Calculated properties

SevenNet-l3i5 (machine-learned potential) predicts that a neutral O interstitial in beta-Si3N4 (P63/m) (28-atom cell, Si-rich) has a formation energy E_f of 1.84 eV.
PBE+D3(BJ) predicts that a neutral Nb vacancy defect in hexagonal NbMoS4 (P-6m2) (24-atom cell, from the pure elements) has a formation energy E_f of 5.73 eV.
MACE-MPA-0 (machine-learned potential) predicts that the neutral Sn self-interstitial in α-tin monoxide (P4/nmm) (32-atom cell, O-rich) (remark: doubtful: it includes the strain energy of another functional's geometry) has a formation energy E_f of 6.28 eV.
LDA gives a neutral Te-on-Se antisite defect in rhombohedral Pb2SeTe (R-3m) (28-atom cell, from the pure elements) (remark: doubtful) a formation energy E_f of 0.39 eV.
PBEsol predicts that a neutral N vacancy defect in trigonal In3NPAs (P3m1) (24-atom cell, from the pure elements) has a formation energy E_f of 0.08 eV.
LDA predicts that a neutral In-on-Ga antisite in In3GaP4 (P-43m) (32-atom cell, from the pure elements) (remark: doubtful: it includes the strain energy of another functional's geometry) has a formation energy E_f of 0.23 eV.
PET-OMat-S (machine-learned potential) gives a neutral Hg-on-Te antisite defect (next to 1 Cd and 3 Hg) in rhombohedral CdHgTe2 (R3m) (28-atom cell, from the pure elements) a formation energy E_f of 1.60 eV.
r2SCAN gives a neutral In vacancy defect in CuPt-ordered InGaAs2 (R3m) (28-atom cell, from the pure elements) (remark: doubtful) a formation energy E_f of 3.47 eV.
PBEsol gives a neutral Ga interstitial in In2GaAlAs4 (P-42m) (32-atom cell, from the pure elements) (remark: doubtful: it includes the strain energy of another functional's geometry) a formation energy E_f of 2.01 eV.
PBE predicts that a neutral Nb-on-Ta antisite defect in rhombohedral Li2TaNbO6 (R3) (40-atom cell, from the pure elements) (remark: doubtful: it includes the strain energy of another functional's geometry) has a formation energy E_f of 0.73 eV.
PBE predicts that a neutral Se vacancy defect in 2H-niobium diselenide (24-atom cell, Nb-rich) (remark: doubtful: it includes the strain energy of another functional's geometry) has a formation energy E_f of 0.75 eV.
PBEsol gives a neutral Hg vacancy in Cd3HgSe4 (R3m) (32-atom cell, from the pure elements) a formation energy E_f of 2.26 eV.
LDA predicts that a neutral Ge vacancy defect (site 3 of 3) in triclinic CaGe2O5 (32-atom cell, from the pure elements) (remark: doubtful: it includes the strain energy of another functional's geometry) has a formation energy E_f of 12.09 eV.
SevenNet-l3i5 (machine-learned potential) predicts that a neutral Th interstitial in NaTh3 (Pm-3m) (32-atom cell, Na-rich) has a formation energy E_f of -0.13 eV.
PET-MAD-S 1.6 (machine-learned potential) predicts that a neutral Ga vacancy defect in tetragonal Cu2GaAlSe4 (I-4) (40-atom cell, from the pure elements) has a formation energy E_f of 2.52 eV.
LDA predicts that the neutral Cu interstitial in monoclinic SiGe5N8 (Pm) (28-atom cell, from the pure elements) (remark: doubtful: it includes the strain energy of another functional's geometry) has a formation energy E_f of 3.47 eV.
MS2 gives a neutral Mg vacancy defect in trigonal Au3Mg2 (P-3m1) (30-atom cell, Mg-rich) (remark: doubtful: it includes the strain energy of another functional's geometry) a formation energy E_f of 2.08 eV.
MACE-MPA-0 (machine-learned potential) gives a neutral Li vacancy in ferroelectric LiNbO3 (R3c) (40-atom cell, from the pure elements) a formation energy E_f of 4.47 eV.
PBE+D3(BJ) gives a neutral O vacancy (site 2 of 2) in Mg2ZnO3 (Immm) (under +1.5% of biaxial strain in the (001) plane ({110} on the underlying cubic axes), 30-atom cell, from the pure elements) (remark: doubtful: it includes the strain energy of another functional's geometry) a formation energy E_f of 6.04 eV.
rVV10 predicts that a neutral Si-on-C antisite defect (site 2 of 8) in monoclinic HfSi7C8 (Pm) (32-atom cell, from the pure elements) (remark: doubtful: it includes the strain energy of another functional's geometry) has a formation energy E_f of 4.42 eV.
r2SCAN+rVV10 gives a neutral S-on-Sn antisite defect in orthorhombic Sr2SnS4 (Ama2) (28-atom cell, from the pure elements) (remark: doubtful: it includes the strain energy of another functional's geometry) a formation energy E_f of 3.44 eV.
PBEsol gives a neutral Si-on-C antisite in SnSi3C4 (P-43m) (32-atom cell, from the pure elements) a formation energy E_f of 2.87 eV.
PBEsol gives a neutral Al-on-In antisite defect in tetragonal HgInAlTe4 (I-4) (35-atom cell, from the pure elements) a formation energy E_f of -0.24 eV.
MACE-MPA-0+D3(BJ) (machine-learned potential) predicts that the neutral O interstitial in CdCl2-type cadmium bromide (R-3m) (36-atom cell, Br-rich) has a formation energy E_f of 0.44 eV.